Calculated properties

Ti2TaMo3 (space group Cmmm) (+1% biaxial strain in the (001) plane) was studied in EAM (force field), where its mean atomic volume equals 16.8 Å³/atom.

Within PBE+D3(BJ), rhombohedral BiSbS3 (space group R3m, rhombohedral) is found to have a mean atomic volume of 24.5 Å³/atom.